Calculated properties

Within MACE-MPA-0 (machine-learned potential), Ga2Ag3Dy (P6/mmm) is found to have a VRH shear modulus G of 30.40 GPa, a Young's modulus (Voigt–Reuss–Hill average) of 80.33 GPa, a stiffness matrix element C11 of 116.2 GPa, a stiffness matrix element C12 of 56.97 GPa, a stiffness matrix element C13 of 51.04 GPa and a stiffness matrix element C33 of 124.5 GPa. Within B1WC, Ba2AgAs (R-3m) is found to have a computed direct gap Eg,dir of 1.377 eV. CsSr2NaCl6 (R3) was studied in PET-MAD-S 1.6+D3(BJ) (machine-learned potential), where its mean atomic volume equals 32.4 Å^3/atom. AlIrMnTa (F-43m) (-0.75% uniaxial strain along [111]) was studied in optPBE-vdW, where its lowest q = 0 optical phonon frequency ν_opt (minus sign if imaginary) equals 162.7 cm⁻¹. Within PET-OMat-S (machine-learned potential), Pb3Mo2Sb (Fmm2) (remark: without LO-TO splitting) is found to have a highest phonon wavenumber at q = 0 (without LO–TO splitting) of 179 cm⁻¹. Within rVV10, As4Se5 (P21/m) is found to have an E_f of -0.06 eV atom⁻¹. GaB3N4 (Cm) was studied in PET-OMAD-S (machine-learned potential), where its longitudinal wave velocity of the polycrystalline aggregate equals 11.17 km s⁻¹, its transverse sound velocity vt of the polycrystalline aggregate equals 6.676 km s⁻¹ and its θD from elastic constants equals 1140 K. Within HSE06, K4H3F (I4/mmm) (at 3 GPa) is found to have a computed direct gap Eg,dir of 4.823 eV. Within r²SCAN, SrOF (C2/m) is found to have a me* of 1.06 m_0. Hf2WNi (P4/mmm) (on the lattice of Ti2WNi) was studied in SevenNet-l3i5 (machine-learned potential), where its lowest q = 0 optical phonon frequency ν_opt (minus sign if imaginary) equals 98.96 cm⁻¹. Within r2SCAN+D4, CuSr2LiO4 (P4/mmm) is found to have a me* of 1.25 m_0. Ga2Al2N3P (P3m1) (+0.8% uniaxial strain along [1-100]) was studied in r²SCAN, where its density of states N(E) averaged over approximately EF ± 0.2 eV equals 0.038 states/eV per atom, its strain-induced change in total energy equals 0.598 meV atom⁻¹ and its longitudinal stress in uniaxial tension (+) or compression (−) equals 1.877 GPa.